Task: estimate the DFT (r2SCAN) result for a Ga atom (neighbours O at 1.89, 1.97, 1.99, 2.06 and 2.07 Å; H at 1.78 Å; nearest metal In at 3.10 Å; 1.78 Å from the defect) at interstitial H (charge -1; as H on metal; nearest metals Ga at 1.8 Å, In at 2.0 Å, In at 2.7 Å, In at 3.0 Å and Ga at 3.0 Å) in a-InGaZnO (In:Ga:Zn = 2:2:1) (remark: such values missed their lab check; a learned potential made the glass; usually not the lowest form at this charge).
Answer: ⁷¹Ga C_Q 14.4 MHz and EFG asymmetry parameter η 0.68

Task: estimate the transition-state theory on optB88-vdW//r2SCAN+rVV10 result for the reaction [C4H9S]* + SiH3(NiPr2) → NiPr2* + [C4H9S]SiH3 (SiH3(NiPr2) = (diisopropylamino)silane) at a full inhibitor layer of butanethiol (bound by BuSH → C4H9S* + ½ H2; 5.9 per nm²), less one molecule per cell, on clean (110) surface of molybdenum (1.54 nm² surface unit cell, gas-phase pressure of 10 Pa) (remark: not checked against measurements; from a constrained structure, not a true saddle; with estimated vibrations).
Answer: decadic logarithm of the rate coefficient in s⁻¹ for reaction out of the adsorbed state at 250 °C -28.6